First-principles data

crystal	space group	functional	mean Bader basin volume V_Bader of Ag [Å³]	mean Bader basin volume V_Bader of Rh [Å³]	mean Bader basin volume V_Bader of F [Å³]
Ag4RhF7	No. 216	r2SCAN	20.6	12.2	14.4